- cubic CoSi<sub>2</sub> [Fm-3m], Si excess of 0.2 at.%: RPBE + dilute-defect thermodynamics (remark: the same calculation in r2SCAN missed its lab check on diffusion in compounds) sum of effective vacancy formation energy and migration energy for diffusion via Co vacancies at 300 °C 2.70 eV, sum of effective vacancy formation energy and migration energy for diffusion via Si vacancies at 300 °C 3.87 eV, E<sub>a</sub> = E<sub>f</sub> + E<sub>m</sub> for diffusion mediated by Si antisite-vacancy pairs at 300 °C, effective value 2.30 eV, effective activation energy for divacancy-mediated diffusion at 300 °C (formation + migration) 3.43 eV, effective activation energy for diffusion via the Co interstitial at 300 °C (formation + migration) 3.27 eV, effective activation energy for diffusion via the Si interstitial at 300 °C (formation + migration) 3.67 eV